Computed values

1. SrBi₂Al₂O₇ (R32, no. 155), Si atom occupying an Al lattice site, 1 in 8: PBEsol+D3 (remark: doubtful) net spin magnetization integrated over the cell 0.500 μB, largest single-site spin moment (m_max) 0.077 μB
2. SrZrPdTe3 (P21/m): PET-OMAD-S+D3(BJ) (machine-learned potential) G_H 28.15 GPa, Young's modulus (Voigt–Reuss–Hill average) 72.33 GPa, ν_VRH 0.285, longitudinal sound velocity v_l (polycrystalline) 3.587 km s⁻¹, v_t (polycrystal) 1.968 km s⁻¹, Debye temperature (elastic) 222.1 K
3. Cu₂HgSiS₂Te₂ (C2, no. 5), Ag atom occupying a Cu lattice site, 1 in 8: r²SCAN lattice parameter along the a axis 12.39 Å, b-axis lattice constant 5.847 Å, unit-cell edge length c 5.823 Å, average distance from the impurity site to the 4 nearest atoms 2.647 Å, relative change in volume per atom 1.556 %
4. beta-cristobalite SiO₂ (I4̄2d, no. 122), Ge atom occupying an O lattice site, 1 in 16: HSE06 average distance from the impurity site to the 2 nearest atoms 2.413 Å, relative change in volume per atom 3.446 %
5. CrIr₅ (Amm2, no. 38): PBEsol average volume per atom 13.6 Å3/atom
6. A15 Nb₃In, Ti atom occupying a Nb lattice site, 1 in 24: PET-OMAD-S (machine-learned potential) substitutional energy -0.23 eV
7. AlGa₃S₆ (Cm, no. 8): SevenNet-0 (machine-learned potential) average volume per atom 25.4 Å3/atom
8. hexagonal BaTiO₃: optB88-vdW (remark: doubtful: it includes the strain energy of another functional's geometry) enthalpy of formation -3.46 eV/atom; vs lab value: BaTiO3 (P4mm): formation enthalpy = -394.8 kcal/mol, or -3.424 eV/atom
9. BaMnFeAs2 (I-4m2), (100) surface, 5.9 Å film: HSE06 electronic DOS in a window of about ±0.2 eV centered on the Fermi energy 0.264 states/eV per atom, DOS spin polarization near E_F 44.59 %, largest single-site spin moment (m_max) 3.957 μB
10. Pb₂SSe (I4₁/amd, no. 141), (110) facet, 10.6 Å film: HSE06 (remark: doubtful: it includes the strain energy of another functional's geometry) E_surf 0.44 J/m²
11. MgY₂Au (P4/mmm, no. 123), (110) facet, 12.9 Å film: LDA electronic DOS in a window of about ±0.2 eV centered on the Fermi energy 1.038 states/eV per atom
12. NbPt₂, (110) thin film, about 10 Å thick, with Ta for the outermost Nb: HSE06 calculated band-gap energy 0.00 eV